Simulation summary

crystal; method; remark; base-10 logarithm of the forward reaction rate constant in s⁻¹ at 200 °C; base-10 logarithm of the forward reaction rate constant in s⁻¹ at 300 °C; base-10 logarithm of the forward reaction rate constant in s⁻¹ at 400 °C; common logarithm of the rate constant of the back reaction in s⁻¹ per site, at 300 °C and unit coverages
elementary step CH₂CNCH* → CH₂CN* + CH* on CoSi₂(110) with mixed Co/Si termination; harmonic transition-state theory on r2SCAN+rVV10//rev-vdW-DF2; the same calculation in rev-vdW-DF2 missed its lab check on barriers; 0.4; 2.6; 4.2; 2.3